DFT results

crystal  symmetry  system  method  remark  result  lab value
BAl2N3  Cc, monoclinic  (100) in-plane biaxial strain of -1%  PET-MAD-S 1.6 (machine-learned potential)  -  cell volume per atom 9 Å3/atom  -
ordered HgS0.75Te0.25  Amm2, orthorhombic  -  BEEF-vdW  -  formation enthalpy 0.0 eV atom⁻¹  -
VNbTa3N5  P3m1, trigonal  -  DFT (PBEsol)  -  cell volume per atom 10 Å3/atom  -
alumina (Al2O3)  Cmc2_1, orthorhombic  (001) in-plane biaxial strain of +2%  r2SCAN meta-GGA  -  longest O–X distance (X = first-shell neighbor) 1.818 angstrom; relative change in the (001) interplanar spacing -1.204 %  -
Ti2AlC  R3m  -  MACE-MPA-0 (machine-learned potential)  -  maximum zone-centre phonon frequency ω_max of the modelled cell 637.0 cm^-1  -
Cd2HgZnS4  Pmm2  -  PBEsol+D3(BJ)  -  formation enthalpy -0.6 eV atom⁻¹  -
HfPt2Ga  P63/mmc  on the lattice of TiPt2Ga  DFT (PBEsol)  -  frequency of the lowest Γ-point optical mode (negative values denote imaginary frequencies) 69.28 cm^-1  -
calcium pyrovanadate (Ca2V2O7)  P-1, triclinic  -  r2SCAN meta-GGA  -  frequency of the lowest Γ-point optical mode (negative values denote imaginary frequencies) 64.95 cm^-1; mean electronic dielectric constant ε∞ 3.774; directionally averaged long-wavelength refractive index 1.943  -
HgTe  F-43m  -  r2SCAN meta-GGA  -  lattice parameter a 6.574 angstrom; density 7.674 g cm⁻³; average nearest-neighbour interatomic distance 2.846 angstrom; mean interatomic distance between mercury and its 4 nearest neighbouring atoms 2.846 angstrom  a = 6.462 Å (zincblende, 298 K), density 8.07 g/cm³ (coloradoite, natural mineral)
ZnHgMgSe3  P3m1, trigonal  biaxially strained by -3% in the (11-20) plane, cell otherwise fixed  DFT (PBEsol)  -  frequency of the lowest Γ-point optical mode (negative values denote imaginary frequencies) 19.39 cm^-1  -
CoRh3Ca2  R-3m, rhombohedral  -  vdW-DF-cx  -  magnetic moment 0.3 μ_B/atom  -
ZnMnHg2S2Se2  Cm, monoclinic  -  r2SCAN meta-GGA  not the ground state  magnetic moment 0.6 μ_B/atom  -
ZnLaPO  R-3m, rhombohedral  -  DFT (PBEsol)  doubtful  static εr 20  -
MgHg4S4Se  R3m  -  r2SCAN meta-GGA  -  cell volume per atom 26 Å3/atom  -
Al4CuIr3  P4/mmm, tetragonal  cell parameters taken from Co3CuAl4  DFT-LDA  -  N(E) within ~0.2 eV of EF 0.195 states/eV per atom  -
IrRhZnSn  F-43m  -  HSE06 hybrid DFT  without LO-TO splitting  highest phonon wavenumber at q = 0 (without LO–TO splitting) 193 cm^-1  -